Computed values

According to DFT-HSE06, CuPt-type InGaP₂ (carriers: electrons) has a least vertical distance from the electrons' band to the next, near its edge, in HSE06, up to 5 eV of 0.98 eV.
According to DFT-HSE06, hexagonal BaTiO3 (P63/mmc) has a least vertical distance from the electrons' band to the next, near its edge, in HSE06, up to 5 eV of 0.19 eV.